Computed values

formula  space group  case  method  remark  result
RhSn2  No. 140  ε_biax = -2% in the (110) plane  PBEsol  -  N(E) within ~0.2 eV of EF 0.377 states/eV per atom; energy relative to the unstrained structure 12.36 meV atom⁻¹; ⟨σ∥⟩ (tension positive) -5.115 GPa
body-centered cubic Sr  -  ε_biax = +0.75% in the (111) plane  WC  -  N(E) within ~0.2 eV of EF 1.452 states/eV per atom; average vF 2.560 10⁵ m/s
Ba4RhAg3  No. 166  -  vdW-DF-C09  -  N(E) within ~0.2 eV of EF 0.540 states/eV per atom
Ti5Ga2N3  No. 166  at a pressure of 4 GPa  WC  -  N(E) within ~0.2 eV of EF 0.508 states/eV per atom
HfFe4Al  No. 216  parallel spin configuration  vdW-DF2  -  N(E) within ~0.2 eV of EF 0.752 states/eV per atom; spin polarization P close to the Fermi level -8.53 %; maximum atom-resolved spin moment 1.447 μB
Nb2TiSiC4  No. 156  -  PBEsol  -  N(E) within ~0.2 eV of EF 0.425 states/eV per atom; VRH shear modulus G 48.90 GPa; isotropic Young's modulus in the Voigt–Reuss–Hill (VRH) scheme 135.0 GPa; c11 287.6 GPa; c12 139.7 GPa; c13 173.6 GPa
TaC  No. 194  -  LDA  -  N(E) within ~0.2 eV of EF 0.429 states/eV per atom; average vF 6.238 10⁵ m/s
TiMoInC  P63mc  -  PBEsol  -  N(E) within ~0.2 eV of EF 0.406 states/eV per atom
Cd3MgS3Se  No. 123  -  WC  -  N(E) within ~0.2 eV of EF 0.116 states/eV per atom
Ti4InN2S  No. 187  -  r2SCAN  -  N(E) within ~0.2 eV of EF 0.533 states/eV per atom
Au5Sn  R32  +3% biaxial strain in the (0001) plane, other dimensions held  PBEsol  doubtful: the k-mesh, or the interpolation on it, may be too coarse  N(E) within ~0.2 eV of EF 0.315 states/eV per atom; energy relative to the unstrained structure 27.99 meV atom⁻¹
WNi2  No. 139  -  r2SCAN  -  N(E) within ~0.2 eV of EF 0.535 states/eV per atom; average vF 1.891 10⁵ m/s